formula & symmetry & case & functional & remark & result \\
\hline
ordered GeSe0.75S0.25 & P-1 & boron incorporated on the sulfur sublattice, alloy with ordered site occupancies & DD-RSH-CAM & a charge may not be stable; a further charge may be stable & highest stable charge 3 e \\
cubic zinc-blende ZnO with 4.17% of the cations substituted by Li and 4.17% by B & - & fully relaxed Zn44Li2B2O48 supercell, one special quasi-random structure & r2SCAN+rVV10 & - & volume per cation site 22.57 Å³ \\